compound; space group; method; formation enthalpy [eV/atom]
Ra3AlO5; I4/mcm; r2SCAN meta-GGA; -2.72
magnesium zirconium carbide Mg₂Zr₂C; R-3m; r2SCAN meta-GGA; -0.45
CaMgIn₃ intermetallic; I-4m2; r2SCAN meta-GGA; -0.37
FeCo₄Ir₁₅ intermetallic; P4/mmm; r2SCAN meta-GGA; 0.02